DFT results

Within vdW-DF-cx, monoclinic CuGaBr4 in C2/m, no. 12 is found to have a formation energy from the elements of -0.88 eV/atom.
Within PET-OMat-S (machine-learned potential), monoclinic Ta5MoC6 in C2/m, no. 12 is found to have a G_VRH of 182.9 GPa, a Young's modulus (Voigt–Reuss–Hill average) of 460.0 GPa, a ν (Hill average) of 0.257, an aggregate compressional wave velocity VP of 6.471 km/s, a S-wave velocity of the polycrystalline material of 3.699 km/s and a Debye temperature from elastic constants of 548.5 K.
A sheet of orthorhombic NbWTe4 in Pmn21, no. 31 (1 monolayer) was studied in LDA, where its formation energy from the elements equals -0.15 eV/atom.
Within GGA-PBEsol, GaAlIn2O6 in R3 is found to have a hole effective mass mh* harmonically averaged over directions of 1.606 m₀, a G_VRH of 86.75 GPa, a Young's modulus (Voigt–Reuss–Hill average) of 224.1 GPa, a C11 of 348.0 GPa, a C12 of 157.1 GPa and a C13 of 99.24 GPa.